Q: What does DFT (LDA) give for Hf4Si3Ge (Pm) (on the lattice of Pt4Si3Ge)?
A: The calculated electronic band gap is 0.0 eV.

Experimentally, unstrained MgSe (zinc blende, F-43m) has a band gap of 4.05 eV (300 K).
Q: What does HSE12 give for NiAs-type magnesium selenide (P6₃/mmc) (+1% biaxial strain parallel to (0001))?
A: The calculated electronic band gap is 3.6 eV.

Task: estimate the DFT-PBEsol result for orthorhombic CdZn₂S₂Se (C222) (+1.5% biaxial strain parallel to (001)).
Answer: volume per atom 20 Å^3/atom

Task: estimate the SevenNet-l3i5 (machine-learned potential) result for Sr4PbSe5 (I4/m).
Answer: volume per atom 31 Å^3/atom

In the lab, LuNbO4 (C2/c) shows a static permittivity of 17.4 (ceramic, microwave frequency (GHz)).
Q: What does DFT-PBEsol give for monoclinic lutetium niobate (C2/m)?
A: The εs is 39.

Q: What does DFT-r2SCAN give for tetragonal LaMo₂Sn₂C (P4/mmm)?
A: The E_f is -0.2 eV per atom.

Task: estimate the DFT-PBEsol result for tetragonal Nb₃Cr (P4/mmm).
Answer: average DOS within approximately ±0.2 eV of the Fermi level 1.109 states/eV per atom, average band velocity magnitude at EF 4.636 10⁵ m/s, GH 35.01 GPa, modulus of elasticity (Hill average) 99.14 GPa, elastic constant C11 294.0 GPa and elastic constant C12 161.8 GPa

Task: estimate the DFT-PBEsol result for tetragonal HfRuIrSi₂ (I4̄m2).
Answer: calculated electronic band gap 0.0 eV

Q: What does DFT-HSE06 give for orthorhombic Mo₃B₄ (Immm) (using the Ta₃B₄ cell parameters)?
A: The calculated electronic band gap is 0.0 eV.

Task: estimate the rVV10 result for C4O6 (P21/c).
Answer: avg. 1NN shell distance (O site) 1.352 Å

Task: estimate the DFT-r2SCAN result for SbNO (I212121) (remark: doubtful: two programs disagree under PBEsol).
Answer: directionally averaged linear coefficient of thermal expansion (CTE) at 300 K 3.688 ppm/°C

Task: estimate the MACE-MPA-0 (machine-learned potential) result for monoclinic Zr₆C₅ (C2/m).
Answer: GH 141.0 GPa, modulus of elasticity (Hill average) 345.9 GPa, Poisson's ratio (Hill) 0.227, longitudinal wave velocity of the polycrystalline aggregate 7.908 km/s, polycrystalline shear wave velocity 4.702 km/s and Debye temperature derived from elastic moduli 637.5 K